* vacuum-separated Hf0.5Zr0.5O2 (110) slab containing 8 cation planes and constructed from the non-centrosymmetric orthorhombic structure (space group Pca2_1), polar axis c, Hf and Zr in alternate planes, with 2 × (O replaced by 2 F) on each face per 37 Å² cell: r²SCAN+rVV10 (remark: not checked against measurements) average bond distance of surface fluorine coordinated by 1 cation 1.89 angstrom, average Bader charge q(F) at surface sites with 1 nearest-neighbour cation -0.66 e, mean bond distance from surface F to its 2 nearest-neighbor cations 2.15 angstrom, average Bader charge of surface F_2c -0.76 e, mean bond distance from surface F to its 3 nearest-neighbor cations 2.26 angstrom, average Bader charge of surface F_3c -0.78 e
* a free-standing (011) film of 8 cation layers cut from polar orthorhombic (Pca21) ZrO2, polar axis c, with 1 HF taken up on each face per 38 Å² cell: r²SCAN+rVV10 (remark: not checked against measurements; it may have no barrier to the lower form; only metastable) mean bond length of F bound to 1 cation (at the polarization's negative face) 1.91 Å, mean Bader charge of F bound to 1 cation (at the polarization's negative face) -0.69 e, mean bond length of oxygen with 2 cation neighbours on the negatively polarised face 2.03 angstrom, average net Bader charge of O with 2 cation neighbors at the P− surface -1.27 e, mean bond length of oxygen with 3 cation neighbours on the negatively polarised face 2.10 angstrom, average net Bader charge of O with 3 cation neighbors at the P− surface -1.30 e
* vacuum-separated HfO2 (111) slab containing 5 cation planes and constructed from the non-centrosymmetric orthorhombic structure (space group Pca2_1), polar axis c, with 1 × (O replaced by 2 F) on each face per 45 Å² cell: r²SCAN+rVV10 (remark: not checked against measurements) mean bond length of F bound to 1 cation (at the polarization's negative face) 1.89 Å, mean Bader charge of F bound to 1 cation (at the polarization's negative face) -0.68 e, mean bond length of fluorine with 2 cation neighbours on the negatively polarised face 2.15 angstrom, average net Bader charge of F with 2 cation neighbors at the P− surface -0.76 e, mean bond length of oxygen with 2 cation neighbours on the negatively polarised face 1.98 angstrom, average net Bader charge of O with 2 cation neighbors at the P− surface -1.25 e